Computed values

## B$_{3}$C$_{3}$Sc$_{2}$ (#193)
r2SCAN results
theoretical density: 3.48 g/cm^3
energy relative to competing phases: 97 meV per atom
crystal binding energy relative to isolated atoms: 6.70 eV/atom
density of states at the Fermi level: 0.27 per eV per atom

## LiORb (#129)
optB86b-vdW results
theoretical density: 3.92 g/cm^3
energy relative to competing phases: 18 meV per atom

## N$_{2}$NaNb (#146)
r2SCAN results
theoretical density: 3.20 g/cm^3
energy relative to competing phases: 62 meV per atom
crystal binding energy relative to isolated atoms: 5.21 eV/atom

## Sb$_{2}$TlZn$_{2}$ (#108)
r²SCAN+rVV10 results
theoretical density: 7.45 g/cm^3
energy relative to competing phases: 40 meV per atom
crystal binding energy relative to isolated atoms: 2.28 eV/atom
density of states at the Fermi level: 0.50 per eV per atom

## rubidium auride oxide (#62)
r2SCAN results
theoretical density: 4.68 g/cm^3
energy relative to competing phases: 19 meV per atom
crystal binding energy relative to isolated atoms: 2.45 eV/atom

## AgCu$_{3}$O$_{4}$ (#65)
r2SCAN results
theoretical density: 6.42 g/cm^3
energy relative to competing phases: 24 meV per atom
crystal binding energy relative to isolated atoms: 3.86 eV/atom
density of states at the Fermi level: 0.31 per eV per atom

## ClMoSe (#216)
r²SCAN+rVV10 results
theoretical density: 5.67 g/cm^3
energy relative to competing phases: 42 meV per atom
crystal binding energy relative to isolated atoms: 4.27 eV/atom

## beryllium silicon nitride (#29)
r2SCAN results
theoretical density: 3.13 g/cm^3
crystal binding energy relative to isolated atoms: 5.87 eV/atom
measured: BeSiN2 (wurtzite, P63mc): density = 3.24 g/cm³ (calculated from lattice parameters, X-ray)